Computed values

## Pd3NiLa2Sb4 in P-4m2
DFT-r2SCAN results
imaginary part of the interband dielectric function at 0.5 eV: 68
imaginary part of the interband dielectric function at 0.75 eV: 43
imaginary part of the interband dielectric function at 1 eV: 24
imaginary part of the interband dielectric function at 1.25 eV: 17
imaginary part of the interband dielectric function at 1.5 eV: 15
imaginary part of the interband dielectric function at 2 eV: 16

## Ga2Ru3La in P6/mmm
DFT-r2SCAN results
imaginary part of the interband dielectric function at 0.5 eV: 57
imaginary part of the interband dielectric function at 0.75 eV: 72
imaginary part of the interband dielectric function at 1 eV: 53
imaginary part of the interband dielectric function at 1.25 eV: 34
imaginary part of the interband dielectric function at 1.5 eV: 17
imaginary part of the interband dielectric function at 2 eV: 15

## NpB6 (neptunium hexaboride) in Pm-3m
DFT-r2SCAN results
imaginary part of the interband dielectric function at 3 eV: 6.6
imaginary part of the interband dielectric function at 5 eV: 8.6

## BaIn2GaGe in Imm2
DFT-r2SCAN results
imaginary part of the interband dielectric function at 0.5 eV: 38
imaginary part of the interband dielectric function at 0.75 eV: 41
imaginary part of the interband dielectric function at 1 eV: 33
imaginary part of the interband dielectric function at 1.25 eV: 29
imaginary part of the interband dielectric function at 1.5 eV: 27
imaginary part of the interband dielectric function at 2 eV: 25

## Cu3Ni in P4/mmm
DFT-r2SCAN results
imaginary part of the interband dielectric function at 0.5 eV: 58
imaginary part of the interband dielectric function at 0.75 eV: 33
imaginary part of the interband dielectric function at 1 eV: 32
imaginary part of the interband dielectric function at 1.25 eV: 28
imaginary part of the interband dielectric function at 1.5 eV: 20
imaginary part of the interband dielectric function at 2 eV: 16

## In3AgPt4Ba2 in P-4m2
DFT-r2SCAN results
imaginary part of the interband dielectric function at 3 eV: 9.5
imaginary part of the interband dielectric function at 5 eV: 4.6

## SnHf4C3 in P63/mmc
DFT-r2SCAN results
imaginary part of the interband dielectric function at 3 eV: 13
imaginary part of the interband dielectric function at 5 eV: 9.5

## Pd9AuIn2 in P4/mmm
DFT-r2SCAN results
imaginary part of the interband dielectric function at 3 eV: 10
imaginary part of the interband dielectric function at 5 eV: 5.5

## Sn4Au2Na3 in C2/m
DFT-r2SCAN results
imaginary part of the interband dielectric function at 0.5 eV: 15
imaginary part of the interband dielectric function at 0.75 eV: 12
imaginary part of the interband dielectric function at 1 eV: 12
imaginary part of the interband dielectric function at 1.25 eV: 15
imaginary part of the interband dielectric function at 1.5 eV: 16
imaginary part of the interband dielectric function at 2 eV: 23

## Cu2TeBr in P4mm
r2SCAN+rVV10 results
imaginary part of the interband dielectric function at 0.5 eV: 3.5
imaginary part of the interband dielectric function at 0.75 eV: 2.0
imaginary part of the interband dielectric function at 1 eV: 2.2
imaginary part of the interband dielectric function at 1.25 eV: 2.5
imaginary part of the interband dielectric function at 1.5 eV: 2.5
imaginary part of the interband dielectric function at 2 eV: 2.4

## infinite-layer NiLaO2
r2SCAN+U results
imaginary part of the interband dielectric function at 3 eV: 3.2
imaginary part of the interband dielectric function at 5 eV: 3.8

## Ru5VTa2 in Pbam
DFT-r2SCAN results
imaginary part of the interband dielectric function at 0.5 eV: 65
imaginary part of the interband dielectric function at 0.75 eV: 53
imaginary part of the interband dielectric function at 1 eV: 41
imaginary part of the interband dielectric function at 1.25 eV: 32
imaginary part of the interband dielectric function at 1.5 eV: 31
imaginary part of the interband dielectric function at 2 eV: 32